Simulation summary

Compound, Symmetry, System, Functional, Remark, Result
Ir2PtCuAl4, Pm, -2% uniaxial strain along [100], DFT-PBE, -, calculated E_g 0.00 eV
TaNbAs2, Imm2, -, DFT-r2SCAN, -, formation energy per atom -0.71 eV per atom
SnSiO4, Cmmm, -4.5% biaxial strain in the (100) plane, MACE-MPA-0 (machine-learned potential), -, total energy per atom referenced to zero strain 71.62 meV atom⁻¹; average of the two in-plane principal stresses (tension taken as positive) -27.78 GPa
GaAlSe3, Cm, -, DFT-PBEsol, -, reciprocal of the direction-averaged inverse hole effective mass 0.732 m_0
rock-salt LiCl, Fm-3m, -, mBJ, -, effective mass of electrons 0.53 m_0
Li2TaSbO6, R3, -, PET-OMat-S+D3(BJ) (machine-learned potential), -, bulk modulus B_0 146 GPa
SnGe2SiO8, Cmmm, -1.5% uniaxial strain along [100], DFT-PBEsol, without LO-TO splitting, highest-frequency Γ mode without LO–TO splitting 843 1/cm
ScRu, Pm-3m, on the lattice of ScPt, WC, -, electronic density of states near the Fermi level (within about 0.2 eV) 1.091 states/eV per atom; average Fermi velocity 4.527 10⁵ m/s